Compound	Space group	Theory	Plasma frequency [eV]	Rms Fermi velocity [×10⁵ m/s]	Resistivity times mean free path [×10⁻¹⁶ Ω m²]	Lowest plasma frequency [eV]	Highest plasma frequency [eV]	Resistivity times mean free path along best axis [×10⁻¹⁶ Ω m²]
AgIn5Rh4	P4/mmm	r²SCAN	4.74	6.33	15.3	4.45	5.27	12.1
AgInSn2	R3m	r²SCAN	7.27	10.7	10.5	6.68	8.31	8.16